Relaxed structures from a DFT study of the reaction GeH3* → GeH2* + H* (decomposition of an adsorbed fragment; the group's H moves to a surface Si atom that is two bonds from its site, and its Ge atom bonds to a surface Si atom that is bonded to its site) at two neighbouring rebonded atoms at a step's foot (Si-GeH3 and Si-H) on otherwise clean Si(001)-2×1 with rebonded SB steps

They can include metastable forms and reference structures, such as a clean host or a free molecule. Learned potentials proposed many of the starting structures, and made any amorphous part.

A slab (GeH68Si204), relaxed in r2SCAN+rVV10 with the first 128 atoms held:
273
Lattice="15.3748 0 0 0 30.7495 0 0 0 22.5" pbc="T T F"
H 1.922 0.789 6
H 5.766 0.789 6
H 9.609 0.789 6
H 13.453 0.789 6
H 1.922 3.055 6
H 5.766 3.055 6
H 9.609 3.055 6
H 13.453 3.055 6
H 1.922 4.633 6
H 5.766 4.633 6
H 9.609 4.633 6
H 13.453 4.633 6
H 1.922 6.899 6
H 5.766 6.899 6
H 9.609 6.899 6
H 13.453 6.899 6
H 1.922 8.476 6
H 5.766 8.476 6
H 9.609 8.476 6
H 13.453 8.476 6
H 1.922 10.742 6
H 5.766 10.742 6
H 9.609 10.742 6
H 13.453 10.742 6
H 1.922 12.32 6
H 5.766 12.32 6
H 9.609 12.32 6
H 13.453 12.32 6
H 1.922 14.586 6
H 5.766 14.586 6
H 9.609 14.586 6
H 13.453 14.586 6
H 1.922 16.164 6
H 5.766 16.164 6
H 9.609 16.164 6
H 13.453 16.164 6
H 1.922 18.43 6
H 5.766 18.43 6
H 9.609 18.43 6
H 13.453 18.43 6
H 1.922 20.007 6
H 5.766 20.007 6
H 9.609 20.007 6
H 13.453 20.007 6
H 1.922 22.273 6
H 5.766 22.273 6
H 9.609 22.273 6
H 13.453 22.273 6
H 1.922 23.851 6
H 5.766 23.851 6
H 9.609 23.851 6
H 13.453 23.851 6
H 1.922 26.117 6
H 5.766 26.117 6
H 9.609 26.117 6
H 13.453 26.117 6
H 1.922 27.695 6
H 5.766 27.695 6
H 9.609 27.695 6
H 13.453 27.695 6
H 1.922 29.961 6
H 5.766 29.961 6
H 9.609 29.961 6
H 13.453 29.961 6
Si 1.922 1.922 6.968
Si 5.766 1.922 6.968
Si 9.609 1.922 6.968
Si 13.453 1.922 6.968
Si 1.922 5.766 6.968
Si 5.766 5.766 6.968
Si 9.609 5.766 6.968
Si 13.453 5.766 6.968
Si 1.922 9.609 6.968
Si 5.766 9.609 6.968
Si 9.609 9.609 6.968
Si 13.453 9.609 6.968
Si 1.922 13.453 6.968
Si 5.766 13.453 6.968
Si 9.609 13.453 6.968
Si 13.453 13.453 6.968
Si 1.922 17.297 6.968
Si 5.766 17.297 6.968
Si 9.609 17.297 6.968
Si 13.453 17.297 6.968
Si 1.922 21.14 6.968
Si 5.766 21.14 6.968
Si 9.609 21.14 6.968
Si 13.453 21.14 6.968
Si 1.922 24.984 6.968
Si 5.766 24.984 6.968
Si 9.609 24.984 6.968
Si 13.453 24.984 6.968
Si 1.922 28.828 6.968
Si 5.766 28.828 6.968
Si 9.609 28.828 6.968
Si 13.453 28.828 6.968
Si 0 1.922 8.327
Si 3.844 1.922 8.327
Si 7.687 1.922 8.327
Si 11.531 1.922 8.327
Si 0 5.766 8.327
Si 3.844 5.766 8.327
Si 7.687 5.766 8.327
Si 11.531 5.766 8.327
Si 0 9.609 8.327
Si 3.844 9.609 8.327
Si 7.687 9.609 8.327
Si 11.531 9.609 8.327
Si 0 13.453 8.327
Si 3.844 13.453 8.327
Si 7.687 13.453 8.327
Si 11.531 13.453 8.327
Si 0 17.297 8.327
Si 3.844 17.297 8.327
Si 7.687 17.297 8.327
Si 11.531 17.297 8.327
Si 0 21.14 8.327
Si 3.844 21.14 8.327
Si 7.687 21.14 8.327
Si 11.531 21.14 8.327
Si 0 24.984 8.327
Si 3.844 24.984 8.327
Si 7.687 24.984 8.327
Si 11.531 24.984 8.327
Si 0 28.828 8.327
Si 3.844 28.828 8.327
Si 7.687 28.828 8.327
Si 11.531 28.828 8.327
Si -0.001 3.833 9.616
Si 7.687 3.833 9.616
Si 3.843 3.853 9.615
Si 11.53 3.854 9.616
Si 3.853 11.522 9.617
Si 7.66 11.523 9.607
Si 11.542 11.526 9.613
Si 15.354 11.523 9.619
Si 0.014 26.907 9.618
Si 3.892 26.922 9.619
Si 7.702 26.907 9.618
Si 11.58 26.922 9.619
Si 3.865 15.375 9.677
Si 7.671 15.376 9.677
Si 11.555 15.376 9.673
Si 15.356 15.377 9.676
Si 3.874 19.219 9.715
Si 7.66 19.217 9.711
Si 11.562 19.219 9.717
Si 15.344 19.216 9.714
Si 3.851 23.061 9.673
Si 7.648 23.062 9.669
Si 11.537 23.06 9.675
Si 15.335 23.063 9.668
Si -0.001 7.705 9.799
Si 3.843 7.713 9.786
Si 7.69 7.704 9.797
Si 11.533 7.711 9.784
Si 3.841 30.736 9.792
Si 7.686 30.723 9.784
Si 11.529 30.736 9.793
Si 15.373 30.723 9.784
Si 1.921 3.839 10.939
Si 5.765 3.842 10.94
Si 9.608 3.839 10.941
Si 13.451 3.843 10.94
Si 1.917 11.477 10.885
Si 9.595 11.464 10.856
Si 1.956 26.936 10.887
Si 9.645 26.936 10.887
Si 5.758 11.56 10.95
Si 13.447 11.562 10.956
Si 9.617 15.349 10.971
Si 1.923 15.355 10.972
Si 1.92 19.21 11.014
Si 9.608 19.212 11.016
Si 1.9 23.072 10.957
Si 9.585 23.071 10.96
Si 5.805 26.864 10.971
Si 13.492 26.863 10.973
Si 5.769 15.409 11.086
Si 13.454 15.413 11.084
Si 5.746 23.024 11.079
Si 13.434 23.024 11.08
Si 1.928 7.731 11.236
Si 5.76 7.747 11.231
Si 9.619 7.728 11.233
Si 13.445 7.753 11.238
Si 5.771 19.223 11.181
Si 13.455 19.22 11.189
Si 1.913 30.695 11.228
Si 5.768 30.684 11.226
Si 9.6 30.696 11.228
Si 13.455 30.684 11.227
Si 1.92 13.372 12.192
Si 9.612 13.354 12.173
Si 1.931 25.04 12.206
Si 9.615 25.04 12.205
Si 5.773 13.438 12.35
Si 13.435 13.445 12.348
Si 1.917 17.257 12.325
Si 9.615 17.256 12.324
Si 1.903 21.169 12.303
Si 9.592 21.167 12.31
Si 5.742 24.981 12.356
Si 13.427 24.98 12.36
Si 1.814 2.004 12.457
Si 5.868 1.999 12.455
Si 9.5 2.004 12.459
Si 13.554 1.999 12.454
Si 2.03 5.671 12.46
Si 5.661 5.681 12.458
Si 9.718 5.671 12.461
Si 13.346 5.683 12.459
Si 1.929 9.797 12.538
Si 5.764 9.83 12.524
Si 9.625 9.808 12.498
Si 13.442 9.837 12.538
Si 2.006 28.635 12.539
Si 9.691 28.637 12.539
Si 5.76 17.265 12.56
Si 13.441 17.26 12.571
Si 5.777 21.18 12.563
Si 13.465 21.183 12.564
Si 5.662 28.623 12.554
Si 13.349 28.622 12.556
Si 3.843 2.897 13.193
Si 11.529 2.897 13.194
Si 7.687 4.78 13.192
Si 15.372 4.782 13.19
Si 7.684 27.731 13.345
Si 15.371 27.729 13.344
Si 7.738 13 13.574
Si 0.039 13.06 13.568
Si 3.797 13.057 13.572
Si 11.465 13.077 13.584
Si 0.044 25.277 13.572
Si 7.729 25.282 13.573
Si 3.807 25.477 13.613
Si 11.49 25.48 13.615
Si 7.713 10.518 13.721
Si 0.009 10.586 13.686
Si 3.84 10.583 13.702
Si 11.514 10.588 13.731
Si 11.42 17.116 13.844
Si 0.092 17.159 13.823
Si 3.738 17.167 13.828
Si 7.783 17.187 13.816
Si 3.736 21.267 13.788
Si 11.427 21.274 13.793
Si 0.113 21.37 13.829
Si 7.796 21.391 13.833
Si 7.683 2.551 13.906
Si 15.37 2.553 13.901
Si 3.846 5.125 13.908
Si 11.533 5.125 13.91
Si 3.817 27.982 13.99
Si 11.502 27.98 13.988
Si 2.903 23.456 14.425
Si 10.57 23.464 14.419
Si 8.615 15.021 14.492
Si 0.776 15.027 14.718
Si 3.068 15.03 14.719
Si 0.793 19.256 14.72
Si 8.495 19.28 14.699
Si 3.063 19.228 14.833
Si 10.754 19.213 14.787
Si 10.848 15.014 14.91
Si 0.674 23.425 15.035
H 11.494 10.078 15.132
Si 8.342 23.439 15.054
H 7.726 8.155 15.9
Ge 7.696 9.682 15.943
H 6.426 10.126 16.663
H 8.908 10.175 16.726

A slab (GeH68Si204), relaxed in r2SCAN+rVV10 with the first 128 atoms held:
273
Lattice="15.3748 0 0 0 30.7495 0 0 0 25" pbc="T T F"
H 1.922 0.789 6
H 5.766 0.789 6
H 9.609 0.789 6
H 13.453 0.789 6
H 1.922 3.055 6
H 5.766 3.055 6
H 9.609 3.055 6
H 13.453 3.055 6
H 1.922 4.633 6
H 5.766 4.633 6
H 9.609 4.633 6
H 13.453 4.633 6
H 1.922 6.899 6
H 5.766 6.899 6
H 9.609 6.899 6
H 13.453 6.899 6
H 1.922 8.476 6
H 5.766 8.476 6
H 9.609 8.476 6
H 13.453 8.476 6
H 1.922 10.742 6
H 5.766 10.742 6
H 9.609 10.742 6
H 13.453 10.742 6
H 1.922 12.32 6
H 5.766 12.32 6
H 9.609 12.32 6
H 13.453 12.32 6
H 1.922 14.586 6
H 5.766 14.586 6
H 9.609 14.586 6
H 13.453 14.586 6
H 1.922 16.164 6
H 5.766 16.164 6
H 9.609 16.164 6
H 13.453 16.164 6
H 1.922 18.43 6
H 5.766 18.43 6
H 9.609 18.43 6
H 13.453 18.43 6
H 1.922 20.007 6
H 5.766 20.007 6
H 9.609 20.007 6
H 13.453 20.007 6
H 1.922 22.273 6
H 5.766 22.273 6
H 9.609 22.273 6
H 13.453 22.273 6
H 1.922 23.851 6
H 5.766 23.851 6
H 9.609 23.851 6
H 13.453 23.851 6
H 1.922 26.117 6
H 5.766 26.117 6
H 9.609 26.117 6
H 13.453 26.117 6
H 1.922 27.695 6
H 5.766 27.695 6
H 9.609 27.695 6
H 13.453 27.695 6
H 1.922 29.961 6
H 5.766 29.961 6
H 9.609 29.961 6
H 13.453 29.961 6
Si 1.922 1.922 6.968
Si 5.766 1.922 6.968
Si 9.609 1.922 6.968
Si 13.453 1.922 6.968
Si 1.922 5.766 6.968
Si 5.766 5.766 6.968
Si 9.609 5.766 6.968
Si 13.453 5.766 6.968
Si 1.922 9.609 6.968
Si 5.766 9.609 6.968
Si 9.609 9.609 6.968
Si 13.453 9.609 6.968
Si 1.922 13.453 6.968
Si 5.766 13.453 6.968
Si 9.609 13.453 6.968
Si 13.453 13.453 6.968
Si 1.922 17.297 6.968
Si 5.766 17.297 6.968
Si 9.609 17.297 6.968
Si 13.453 17.297 6.968
Si 1.922 21.14 6.968
Si 5.766 21.14 6.968
Si 9.609 21.14 6.968
Si 13.453 21.14 6.968
Si 1.922 24.984 6.968
Si 5.766 24.984 6.968
Si 9.609 24.984 6.968
Si 13.453 24.984 6.968
Si 1.922 28.828 6.968
Si 5.766 28.828 6.968
Si 9.609 28.828 6.968
Si 13.453 28.828 6.968
Si 0 1.922 8.327
Si 3.844 1.922 8.327
Si 7.687 1.922 8.327
Si 11.531 1.922 8.327
Si 0 5.766 8.327
Si 3.844 5.766 8.327
Si 7.687 5.766 8.327
Si 11.531 5.766 8.327
Si 0 9.609 8.327
Si 3.844 9.609 8.327
Si 7.687 9.609 8.327
Si 11.531 9.609 8.327
Si 0 13.453 8.327
Si 3.844 13.453 8.327
Si 7.687 13.453 8.327
Si 11.531 13.453 8.327
Si 0 17.297 8.327
Si 3.844 17.297 8.327
Si 7.687 17.297 8.327
Si 11.531 17.297 8.327
Si 0 21.14 8.327
Si 3.844 21.14 8.327
Si 7.687 21.14 8.327
Si 11.531 21.14 8.327
Si 0 24.984 8.327
Si 3.844 24.984 8.327
Si 7.687 24.984 8.327
Si 11.531 24.984 8.327
Si 0 28.828 8.327
Si 3.844 28.828 8.327
Si 7.687 28.828 8.327
Si 11.531 28.828 8.327
Si 3.846 3.834 9.615
Si 11.531 3.834 9.616
Si 0.002 3.853 9.615
Si 7.688 3.854 9.616
Si 0.019 11.529 9.626
Si 3.877 11.516 9.621
Si 7.682 11.527 9.613
Si 11.557 11.521 9.602
Si 3.827 26.907 9.618
Si 7.636 26.922 9.618
Si 11.514 26.906 9.619
Si 15.324 26.922 9.618
Si 3.858 15.376 9.681
Si 7.657 15.374 9.674
Si 11.54 15.376 9.674
Si 15.344 15.374 9.672
Si 3.872 19.217 9.711
Si 7.654 19.22 9.714
Si 11.559 19.217 9.714
Si 15.341 19.221 9.714
Si 0 23.061 9.676
Si 3.886 23.063 9.669
Si 7.687 23.06 9.676
Si 11.577 23.064 9.667
Si 0.008 7.712 9.782
Si 3.851 7.704 9.799
Si 7.682 7.711 9.784
Si 11.524 7.702 9.794
Si 0.003 30.736 9.792
Si 3.845 30.723 9.783
Si 7.689 30.736 9.792
Si 11.533 30.723 9.784
Si 1.923 3.842 10.937
Si 5.767 3.846 10.943
Si 9.61 3.838 10.94
Si 13.454 3.841 10.937
Si 1.951 11.5 10.923
Si 9.629 11.457 10.859
Si 13.47 11.575 10.937
Si 1.885 26.941 10.887
Si 9.57 26.934 10.887
Si 5.78 11.553 10.952
Si 9.597 15.346 10.97
Si 1.906 15.358 10.969
Si 1.919 19.22 11.01
Si 9.606 19.215 11.014
Si 1.951 23.077 10.964
Si 9.641 23.074 10.958
Si 5.724 26.866 10.971
Si 13.412 26.866 10.971
Si 5.759 15.4 11.09
Si 13.439 15.416 11.078
Si 5.788 23.026 11.08
Si 13.477 23.03 11.079
Si 1.92 7.732 11.234
Si 9.596 7.726 11.232
Si 13.461 7.732 11.215
Si 5.776 7.768 11.243
Si 5.76 19.222 11.184
Si 13.447 19.223 11.188
Si 1.931 30.701 11.227
Si 5.763 30.687 11.226
Si 9.617 30.697 11.227
Si 13.45 30.686 11.226
Si 1.941 13.403 12.235
Si 9.602 13.353 12.172
Si 1.915 25.046 12.206
Si 9.604 25.039 12.209
Si 13.433 13.447 12.344
Si 1.912 17.271 12.314
Si 9.6 17.256 12.322
Si 1.939 21.167 12.315
Si 9.628 21.168 12.309
Si 5.762 13.428 12.351
Si 5.788 24.983 12.358
Si 13.476 24.986 12.361
Si 2.032 2.009 12.457
Si 5.663 2.001 12.454
Si 9.717 2.004 12.458
Si 13.351 2.001 12.454
Si 1.818 5.673 12.458
Si 5.873 5.692 12.457
Si 9.499 5.671 12.461
Si 13.559 5.677 12.458
Si 9.585 9.802 12.501
Si 13.439 9.812 12.502
Si 5.729 9.85 12.539
Si 1.838 28.644 12.537
Si 9.524 28.638 12.537
Si 2.03 9.777 12.578
Si 5.781 17.259 12.558
Si 13.465 17.259 12.564
Si 5.758 21.184 12.563
Si 13.439 21.189 12.563
Si 5.868 28.626 12.552
Si 13.555 28.625 12.553
Si 0.002 2.9 13.191
Si 7.688 2.897 13.192
Si 3.851 4.786 13.191
Si 11.529 4.78 13.19
Si 3.846 27.735 13.341
Si 11.532 27.731 13.338
Si 0.048 10.715 13.396
Si 3.833 12.929 13.627
Si 11.478 13.001 13.58
Si 7.742 13.067 13.572
Si 0.037 13.154 13.58
Si 3.801 25.287 13.575
Si 11.487 25.288 13.578
Si 0.038 25.491 13.616
Si 7.723 25.48 13.616
Si 11.503 10.529 13.707
Si 7.683 10.572 13.731
Si 0.112 17.088 13.836
Si 7.797 17.141 13.847
Si 3.752 17.151 13.792
Si 11.436 17.176 13.811
Si 0.102 21.275 13.793
Si 7.797 21.256 13.791
Si 3.741 21.395 13.839
Si 11.426 21.427 13.842
Si 3.849 2.556 13.903
Si 11.536 2.552 13.903
Si 0.001 5.128 13.907
Si 7.683 5.123 13.908
Si 3.871 10.435 13.952
Si 0.028 27.988 13.985
Si 7.714 27.981 13.985
Si 2.919 14.949 14.406
Si 0.952 23.473 14.416
Si 8.632 23.463 14.42
Si 10.57 15.016 14.456
Si 10.637 19.299 14.543
Si 3.012 19.261 14.605
Si 0.784 19.197 14.729
Si 8.345 15.018 14.892
Si 8.418 19.222 14.878
Si 0.68 15.017 15.001
Si 3.179 23.443 15.047
H 11.53 10.042 15.116
Si 10.863 23.459 15.075
H 7.703 8.224 15.945
Ge 7.731 9.751 15.959
H 9.005 10.21 16.665
H 6.529 10.263 16.744

A slab (GeH68Si204), relaxed in r2SCAN+rVV10 with the first 128 atoms held:
273
Lattice="15.3748 0 0 0 30.7495 0 0 0 25" pbc="T T F"
H 1.922 0.789 6
H 5.766 0.789 6
H 9.609 0.789 6
H 13.453 0.789 6
H 1.922 3.055 6
H 5.766 3.055 6
H 9.609 3.055 6
H 13.453 3.055 6
H 1.922 4.633 6
H 5.766 4.633 6
H 9.609 4.633 6
H 13.453 4.633 6
H 1.922 6.899 6
H 5.766 6.899 6
H 9.609 6.899 6
H 13.453 6.899 6
H 1.922 8.476 6
H 5.766 8.476 6
H 9.609 8.476 6
H 13.453 8.476 6
H 1.922 10.742 6
H 5.766 10.742 6
H 9.609 10.742 6
H 13.453 10.742 6
H 1.922 12.32 6
H 5.766 12.32 6
H 9.609 12.32 6
H 13.453 12.32 6
H 1.922 14.586 6
H 5.766 14.586 6
H 9.609 14.586 6
H 13.453 14.586 6
H 1.922 16.164 6
H 5.766 16.164 6
H 9.609 16.164 6
H 13.453 16.164 6
H 1.922 18.43 6
H 5.766 18.43 6
H 9.609 18.43 6
H 13.453 18.43 6
H 1.922 20.007 6
H 5.766 20.007 6
H 9.609 20.007 6
H 13.453 20.007 6
H 1.922 22.273 6
H 5.766 22.273 6
H 9.609 22.273 6
H 13.453 22.273 6
H 1.922 23.851 6
H 5.766 23.851 6
H 9.609 23.851 6
H 13.453 23.851 6
H 1.922 26.117 6
H 5.766 26.117 6
H 9.609 26.117 6
H 13.453 26.117 6
H 1.922 27.695 6
H 5.766 27.695 6
H 9.609 27.695 6
H 13.453 27.695 6
H 1.922 29.961 6
H 5.766 29.961 6
H 9.609 29.961 6
H 13.453 29.961 6
Si 1.922 1.922 6.968
Si 5.766 1.922 6.968
Si 9.609 1.922 6.968
Si 13.453 1.922 6.968
Si 1.922 5.766 6.968
Si 5.766 5.766 6.968
Si 9.609 5.766 6.968
Si 13.453 5.766 6.968
Si 1.922 9.609 6.968
Si 5.766 9.609 6.968
Si 9.609 9.609 6.968
Si 13.453 9.609 6.968
Si 1.922 13.453 6.968
Si 5.766 13.453 6.968
Si 9.609 13.453 6.968
Si 13.453 13.453 6.968
Si 1.922 17.297 6.968
Si 5.766 17.297 6.968
Si 9.609 17.297 6.968
Si 13.453 17.297 6.968
Si 1.922 21.14 6.968
Si 5.766 21.14 6.968
Si 9.609 21.14 6.968
Si 13.453 21.14 6.968
Si 1.922 24.984 6.968
Si 5.766 24.984 6.968
Si 9.609 24.984 6.968
Si 13.453 24.984 6.968
Si 1.922 28.828 6.968
Si 5.766 28.828 6.968
Si 9.609 28.828 6.968
Si 13.453 28.828 6.968
Si 0 1.922 8.327
Si 3.844 1.922 8.327
Si 7.687 1.922 8.327
Si 11.531 1.922 8.327
Si 0 5.766 8.327
Si 3.844 5.766 8.327
Si 7.687 5.766 8.327
Si 11.531 5.766 8.327
Si 0 9.609 8.327
Si 3.844 9.609 8.327
Si 7.687 9.609 8.327
Si 11.531 9.609 8.327
Si 0 13.453 8.327
Si 3.844 13.453 8.327
Si 7.687 13.453 8.327
Si 11.531 13.453 8.327
Si 0 17.297 8.327
Si 3.844 17.297 8.327
Si 7.687 17.297 8.327
Si 11.531 17.297 8.327
Si 0 21.14 8.327
Si 3.844 21.14 8.327
Si 7.687 21.14 8.327
Si 11.531 21.14 8.327
Si 0 24.984 8.327
Si 3.844 24.984 8.327
Si 7.687 24.984 8.327
Si 11.531 24.984 8.327
Si 0 28.828 8.327
Si 3.844 28.828 8.327
Si 7.687 28.828 8.327
Si 11.531 28.828 8.327
Si 3.845 3.833 9.616
Si 11.531 3.833 9.616
Si 0.001 3.853 9.615
Si 7.689 3.854 9.616
Si 3.869 11.522 9.616
Si 7.682 11.526 9.615
Si 11.563 11.523 9.606
Si 15.371 11.522 9.62
Si 3.828 26.907 9.618
Si 7.638 26.922 9.618
Si 11.516 26.907 9.618
Si 15.325 26.922 9.619
Si 3.86 15.377 9.676
Si 7.662 15.376 9.674
Si 11.547 15.376 9.677
Si 15.352 15.375 9.676
Si 3.873 19.216 9.713
Si 7.656 19.22 9.716
Si 11.558 19.218 9.712
Si 15.343 19.22 9.715
Si 3.886 23.063 9.667
Si 7.684 23.06 9.675
Si 11.573 23.063 9.669
Si 15.37 23.061 9.674
Si 0 7.712 9.785
Si 3.844 7.705 9.8
Si 7.686 7.71 9.783
Si 11.528 7.704 9.799
Si 0.003 30.735 9.792
Si 3.845 30.723 9.783
Si 7.69 30.736 9.792
Si 11.533 30.723 9.784
Si 1.923 3.838 10.939
Si 5.767 3.842 10.941
Si 9.61 3.839 10.941
Si 13.454 3.841 10.939
Si 1.937 11.475 10.886
Si 9.631 11.461 10.857
Si 1.885 26.935 10.886
Si 9.573 26.936 10.887
Si 5.773 11.562 10.953
Si 13.462 11.558 10.953
Si 9.601 15.349 10.97
Si 1.917 15.353 10.972
Si 1.922 19.213 11.014
Si 9.608 19.214 11.015
Si 1.947 23.073 10.956
Si 9.636 23.073 10.961
Si 5.725 26.865 10.971
Si 13.413 26.864 10.972
Si 5.761 15.412 11.085
Si 13.448 15.41 11.085
Si 5.786 23.025 11.079
Si 13.474 23.026 11.08
Si 1.913 7.727 11.235
Si 9.597 7.727 11.233
Si 13.46 7.745 11.232
Si 5.775 7.75 11.235
Si 5.762 19.221 11.188
Si 13.446 19.225 11.184
Si 1.931 30.696 11.227
Si 5.762 30.684 11.226
Si 9.618 30.697 11.227
Si 13.45 30.684 11.226
Si 1.929 13.372 12.194
Si 9.611 13.355 12.172
Si 1.916 25.039 12.206
Si 9.601 25.04 12.207
Si 5.779 13.443 12.348
Si 13.445 13.439 12.35
Si 1.921 17.258 12.323
Si 9.602 17.258 12.323
Si 1.94 21.171 12.304
Si 9.627 21.168 12.311
Si 5.788 24.982 12.357
Si 13.475 24.982 12.36
Si 2.03 2.003 12.457
Si 5.663 1.998 12.453
Si 9.718 2.003 12.458
Si 13.351 1.999 12.454
Si 1.812 5.669 12.46
Si 5.872 5.682 12.46
Si 9.5 5.671 12.462
Si 13.559 5.679 12.458
Si 1.918 9.791 12.535
Si 5.781 9.835 12.53
Si 9.588 9.806 12.499
Si 13.456 9.827 12.53
Si 1.839 28.636 12.539
Si 9.524 28.638 12.537
Si 5.779 17.261 12.57
Si 13.46 17.265 12.562
Si 5.753 21.184 12.563
Si 13.443 21.186 12.566
Si 5.868 28.623 12.553
Si 13.556 28.623 12.554
Si 0.001 2.896 13.192
Si 7.689 2.894 13.193
Si 3.845 4.781 13.19
Si 11.532 4.78 13.19
Si 3.847 27.729 13.345
Si 11.533 27.731 13.34
Si 3.81 13.032 13.577
Si 11.485 12.995 13.581
Si 0.051 13.078 13.571
Si 7.754 13.082 13.578
Si 3.801 25.281 13.575
Si 11.486 25.285 13.575
Si 0.038 25.479 13.614
Si 7.723 25.482 13.614
Si 11.502 10.518 13.712
Si 0.009 10.606 13.683
Si 3.84 10.555 13.696
Si 7.703 10.59 13.739
Si 7.799 17.121 13.846
Si 0.107 17.164 13.834
Si 3.751 17.174 13.818
Si 11.436 17.178 13.814
Si 0.11 21.273 13.791
Si 7.791 21.267 13.791
Si 3.733 21.391 13.831
Si 11.424 21.405 13.838
Si 3.849 2.552 13.902
Si 11.536 2.551 13.903
Si 7.685 5.121 13.91
Si 15.372 5.123 13.911
Si 0.028 27.978 13.984
Si 7.714 27.981 13.986
Si 0.957 23.464 14.421
Si 8.632 23.463 14.42
Si 10.584 15.012 14.47
Si 2.998 15.027 14.597
Si 10.687 19.284 14.63
Si 3.032 19.274 14.691
Si 0.725 15.035 14.797
Si 0.771 19.232 14.838
Si 8.443 19.215 14.82
Si 8.357 15.015 14.922
H 11.496 10.043 15.125
Si 3.185 23.437 15.057
Si 10.861 23.446 15.056
H 7.745 8.213 15.921
Ge 7.705 9.74 15.955
H 6.439 10.184 16.682
H 8.917 10.249 16.731
